First-principles data

Q: What does DFT-r2SCAN give for CuIn2LaPd4 (R-3m)?
A: The mean Bader basin volume (La) is 22.8 Å³, the mean Bader basin volume (Pd) is 20.4 Å³, the mean Bader basin volume (Cu) is 12.1 Å³ and the mean Bader basin volume (In) is 17.6 Å³.

Q: What does DFT-r2SCAN give for Ni3RhGe2 (Pmc21)?
A: The plasma frequency is 2.74 eV, the rms Fermi velocity is 3.36 ×10⁵ m/s, the resistivity times mean free path is 23.7 ×10⁻¹⁶ Ω m², the lowest plasma frequency is 1.96 eV, the highest plasma frequency is 3.39 eV and the resistivity times mean free path along best axis is 16.3 ×10⁻¹⁶ Ω m².

Task: estimate the DFT-r2SCAN result for Mn2S4Zr (P4_122).
Answer: bulk modulus 70 GPa

Task: estimate the r2SCAN+rVV10 shifted to the HSE06 gap result for FLaSe2 (Pm).
Answer: refractive index at long wavelengths 2.33, electronic permittivity 5.44, refractive index at 589 nm 2.46, birefringence at long wavelengths 0.252, birefringence at 589 nm 0.474 and onset of direct absorption at 1 per μm 1.50 eV

Task: estimate the DFT-r2SCAN result for C2STi4 (Cmcm).
Answer: calculated band gap 0.00 eV

Q: What does DFT-r2SCAN give for NbPtTa6 (Amm2)?
A: The elastic constant (C11) is 270 GPa, the elastic constant (C12) is 186 GPa, the elastic constant (C13) is 164 GPa, the elastic constant (C22) is 302 GPa, the elastic constant (C23) is 171 GPa and the elastic constant (C33) is 302 GPa.

Task: estimate the DFT-r2SCAN result for Pd9Au2Bi (P4/mmm).
Answer: formation energy -0.13 eV per atom

Task: estimate the DFT-r2SCAN result for La4Ni3Cu (Pmm2).
Answer: elastic constant (C11) 75.4 GPa, elastic constant (C12) 39.8 GPa, elastic constant (C13) 45.1 GPa, elastic constant (C22) 77.4 GPa, elastic constant (C23) 53.9 GPa and elastic constant (C33) 53.6 GPa

Q: What does r2SCAN+rVV10 shifted to the HSE06 gap give for C10H12CdN4O4 (P-1)?
A: The refractive index at 589 nm (at 47° from b) is 1.52, the refractive index at 589 nm (at 34° from a) is 1.76 and the refractive index at 589 nm (at 32° from c) is 1.80.

Task: estimate the DFT-r2SCAN result for FeNi5 (C2/m).
Answer: nearest neighbours (Ni–Ni) 2.46 Å and nearest neighbours (Fe–Ni) 2.47 Å

Task: estimate the DFT-r2SCAN result for AsHfRh5 (P4/mmm).
Answer: interband ε2 (0.5 eV) 58, interband ε2 (0.75 eV) 44, interband ε2 (1 eV) 39, interband ε2 (1.25 eV) 31, interband ε2 (1.5 eV) 21 and interband ε2 (2 eV) 22

Q: What does DFT-r2SCAN give for La4NS3 (Cmmm)?
A: The daylight through a 10 nm film is 85 %, the width of hyperbolic range is 0.00 eV and the mean interband ε2 from 800 to 2500 nm is 22.